Computed values

When the etch step (*Ge)2(*GeF)GeF + Cl2(g) → (*Ge)2GeClF + *GeClF (Cl2 breaking the Ge-Ge dimer bond) on Ge(100)-(2×1), with one F on each dimer atom (1.28 nm² cell) is calculated with HSE06-D3(BJ)//r²SCAN+rVV10 (remark: a state is metallic, and so sensitive to the k-mesh; its electronic state is in doubt; its k-points omit Γ, so the gap may be too wide), the calculated gap of the thin slab with its surface states (at the transition state) is 0.04 eV.

When the etch step (*N)2(*NH)SiBr + HCl(g) → (*N)2SiBrCl···*NH2 (HCl adding across the Si-N back bond (to *NH)) on β-Si3N4(0001) with 6.0 NH2 and 6.0 NH per nm² (1.50 nm² cell) is calculated with HSE06-D3(BJ)//r²SCAN+rVV10, the calculated gap of the thin slab with its surface states (before the step) is 4.42 eV, the highest occupied level of the slab (before the step, relative to vacuum) is -5.16 eV and the lowest unoccupied level of the slab (before the step, relative to vacuum) is -0.74 eV.

We ran HSE06-D3(BJ)//r²SCAN+rVV10 on the etch step (*O)SiCl3 + HCl(g) → *OH + SiCl4(g) (HCl breaking the last Si-O back bond; once the site has reacted with 1 HCl) on low-quartz SiO2 (0001) surface covered with geminal silanols at 9.7 OH groups per nm² (1.44 nm² cell) and found that its calculated gap of the thin slab with its surface states (before the step) is 7.47 eV, its highest occupied level of the slab (before the step, relative to vacuum) is -8.95 eV, its lowest unoccupied level of the slab (before the step, relative to vacuum) is -1.47 eV, its calculated gap of the thin slab with its surface states (at the transition state) is 6.07 eV, its calculated gap of the thin slab with its surface states (after the step, with any gaseous product gone) is 7.42 eV and its highest occupied level of the slab (after the step, with any gaseous product gone, relative to vacuum) is -9.06 eV.

When the etch step (*Ge)2(*SiH)Ge• + CH3F(g) → (*Ge)2(*SiH)GeF + CH3(g) (the dangling bond taking F from CH3F) on (2×1)-reconstructed Si0.5Ge0.5(100) surface with each dimer atom terminated by one hydrogen atom (1.22 nm² cell) is calculated with HSE06-D3(BJ)//r²SCAN+rVV10 (remark: its k-points omit Γ, so the gap may be too wide; one random arrangement of the alloy), the calculated gap of the thin slab with its surface states (before the step) is 1.23 eV, the highest occupied level of the slab (before the step, relative to vacuum) is -5.16 eV, the lowest unoccupied level of the slab (before the step, relative to vacuum) is -3.93 eV, the calculated gap of the thin slab with its surface states (at the transition state) is 0.97 eV, the calculated gap of the thin slab with its surface states (after the step, with any gaseous product gone) is 2.04 eV and the highest occupied level of the slab (after the step, with any gaseous product gone, relative to vacuum) is -5.60 eV.

We ran r²SCAN+rVV10 on the reaction O-H* + SiH3(NiPr2) → O-SiH3* + HNiPr2 (first ligand exchange) on Si(111), with one OH on each top Si atom (1.15 nm² cell) (remark: its k-points omit Γ, so the gap may be too wide) and found that its calculated gap of the thin slab with its surface states (before the step) is 1.30 eV and its calculated gap of the thin slab with its surface states (after the step, with any gaseous product gone) is 1.30 eV.